Simulation summary

Compound, Case, Functional, Remark, Result
amorphous indium gallium oxide with an atomic In:Ga ratio of 1:5, "Ga atom (neighbours O at 1.85, 1.86 and 1.87 Å; H at 1.55 Å; nearest metal Ga at 3.04 Å; 1.55 Å from the defect) at an O vacancy holding one H (charge +1; as H on metal; the missing O was bonded to 3 Ga; nearest metals Ga at 1.9 Å, Ga at 2.1 Å, Ga at 2.4 Å, Ga at 3.4 Å and Ga at 3.6 Å)", LAK on r2SCAN geometries, such values missed their lab check; a learned potential made the glass; includes a lasting rearrangement of the glass, ⁷¹Ga QCC (C_Q) -24.5 MHz; η_Q 0.77
amorphous Ga-Zn oxide (Ga:Zn = 5:1), "Ga atom (bonded to 4 O at 1.80 to 1.89 Å), defect-free, quenched sample 3", HSE06 on r2SCAN geometries, such values missed their lab check; a learned potential made the glass, ⁷¹Ga QCC (C_Q) -11.4 MHz